DFT results

Compound & Symmetry & Case & Functional & Result \\
\hline
K2NaNpO4 & P2/m & - & DFT-r2SCAN & average electron effective mass 10.00 m_e \\
BaHfGe$_{2}$O$_{7}$ & C2, monoclinic & - & DFT-r2SCAN & distance to the convex hull 49 meV atom⁻¹; atomization energy per atom 5.91 eV per atom; calculated density 6.02 g/cm³; spin-orbit-corrected formation energy per atom -2.634 eV per atom \\
intermetallic Ca$_{5}$Al$_{4}$ & C2/m, monoclinic & - & DFT-r2SCAN & single-crystal elastic constant C11 50.5 GPa; single-crystal elastic constant C12 26.4 GPa; single-crystal elastic constant C13 21.0 GPa; single-crystal elastic constant C22 63.4 GPa; single-crystal elastic constant C23 21.9 GPa; single-crystal elastic constant C33 61.8 GPa \\
C14H17BrCl2N2S & P-1 & - & r²SCAN+rVV10 shifted to the HSE06 gap & photon energy at which the direct absorption coefficient reaches 1 μm⁻¹ 4.60 eV; calculated absorption edge offset above E$_{g}$ 0.02 eV; photon energy at which the direct absorption coefficient reaches 10 μm⁻¹ 4.74 eV; absorption coefficient at 589 nm from direct transitions 0.00 per μm; ideal solar cell efficiency for a 0.5 μm thick absorber with direct absorption only 0.0 % \\
Hf3ZrO8 & I-42m & - & r²SCAN shifted to the HSE06 gap & photon energy at which the direct absorption coefficient reaches 1 μm⁻¹ 6.24 eV; calculated absorption edge offset above E$_{g}$ 0.08 eV; photon energy at which the direct absorption coefficient reaches 10 μm⁻¹ 6.40 eV; absorption coefficient at 589 nm from direct transitions 0.00 per μm; ideal solar cell efficiency for a 0.5 μm thick absorber with direct absorption only 0.0 % \\
Ba$_{2}$MnPoO$_{6}$ & Fm$\bar{3}$m, cubic & - & r²SCAN+U & maximum spin moment within an atomic sphere 2.85 μ_B \\
Ti$_{2}$MnNiIr$_{2}$Ga$_{2}$ & P$\bar{4}$m2, tetragonal & - & DFT-r2SCAN & interband ε$_{2}$ averaged over 800–2500 nm 28 \\
WPd12 & Im-3 & - & DFT-r2SCAN & E$_{f}$ -0.01 eV per atom \\
Sr$_{2}$CeNpP$_{4}$ (strontium cerium neptunium phosphide) & P2/m, monoclinic & - & r²SCAN+rVV10 shifted to the HSE06 gap & n(589 nm) at 5° from the a axis 3.23; refractive index along the b axis at 589 nm 3.29; RI at 589 nm (close to the ab-plane normal) 3.15 \\
Mg6RhSn2 & P-62m & 119Sn Mössbauer spectrum & DFT-r2SCAN & isomer shift at Sn nuclei (CaSnO$_{3}$ or SnO$_{2}$ standard) 2.13 mm/s; quadrupolar splitting for Sn -1.82 mm/s; EFG V$_{zz}$ (Sn) 21.9 ×10²¹ V/m²; EFG asymmetry parameter η at the Sn site 0.00 \\
Ti$_{3}$TeI$_{4}$Br$_{3}$ & P3m1, trigonal & - & r²SCAN+U+rVV10 & mean atoms-in-molecules (AIM) basin volume for Ti 11.3 Å³; mean atoms-in-molecules (AIM) basin volume for Te 41.9 Å³; mean atoms-in-molecules (AIM) basin volume for I 42.3 Å³; mean atoms-in-molecules (AIM) basin volume for Br 36.3 Å³ \\
Tl$_{2}$CrCl$_{4}$ (thallium chromium chloride) & I4/mmm, tetragonal & - & r²SCAN+U+rVV10 & volume magnetization μ$_{0M}$ 0.24 T; spin polarization P at the Fermi energy 100 % \\
Mg$_{6}$ZnFeO$_{8}$ (magnesium zinc iron oxide) & Cmmm, orthorhombic & - & r²SCAN+U & E$_{f}$ -2.66 eV per atom \\
PtGeS & P2$_{1}$3, cubic & - & DFT-r2SCAN & VB1–VB2 splitting 0.14 eV \\
Sn$_{3}$S$_{2}$Br$_{2}$ & C2/m, monoclinic & - & DFT-HSE06 & calculated band gap 1.35 eV \\
intermetallic Ni$_{3}$Pt$_{12}$Zn & P4/mmm, tetragonal & - & DFT-r2SCAN & Ni-projected spin moment magnitude from a calculation with spin-orbit coupling 1.02 μ_B \\